| compound | symmetry | case | method | remark | substitution energy [eV] |
|---|---|---|---|---|---|
| Ge1 Ti5 | C2/m | Ti-site Ta (Ta<sub>Ti</sub>) (site 1 of 3), sublattice concentration 1/30 | r2SCAN-L | doubtful: it includes the strain energy of another functional's geometry | 0.52 |
| B2 Rh5 Sc2 Ti1 | P4/mbm | B-site Se (Se<sub>B</sub>), sublattice concentration 1/8 | DFT-PBEsol | - | 1.71 |
| Cr2 Ni1 O6 Ti1 | R3 | Ti-site Zr (Zr<sub>Ti</sub>), sublattice concentration 1/4 | DFT-PBEsol | - | -0.21 |
| C3 Si2 Ti1 | Imm2 | Si-site Al (Al<sub>Si</sub>), sublattice concentration 1/10 | DFT-r2SCAN | - | 1.53 |
| 4H-germanium | - | substitutional Ti atom (Ti<sub>Ge</sub>) (site 2 of 2), sublattice concentration 1/32 | DFT-HSE06 | - | 1.56 |
| h-lithium manganese borate | - | Li-site Pb (Pb<sub>Li</sub>), sublattice concentration 1/6 | WC | not the ground state; doubtful: it includes the strain energy of another functional's geometry | 5.03 |
| MgHgSe2 | Pmn21 | I substituting for Se (next to 1 Hg and 3 Mg), 1 in 16 | DFT-HSE06 | doubtful: it includes the strain energy of another functional's geometry | 1.16 |
| C3S | P6<sub>3</sub>mc | Si-site Ge (Ge<sub>Si</sub>), sublattice concentration 1/4 | DFT (LDA) | doubtful: it includes the strain energy of another functional's geometry | 3.63 |
| Ag3Cu2 | I4/mmm | Au substituting for Cu, 1 in 10 | SOGGA | doubtful: it includes the strain energy of another functional's geometry | -0.25 |
| Cs1 I6 Rb1 Sn1 | F-43m | Sn-site Ga (Ga<sub>Sn</sub>), sublattice concentration 1/4 | SOGGA | - | 0.73 |
| gamma-cupric molybdate | - | O-site N (N<sub>O</sub>) (site 6 of 12), sublattice concentration 1/24 | SOGGA | doubtful: it includes the strain energy of another functional's geometry | 3.93 |
| BaMgAg2In2 | C2/m | Sr substituting for Ba, 1 in 4 | r2SCAN+SOC | doubtful: it includes the strain energy of another functional's geometry | 0.14 |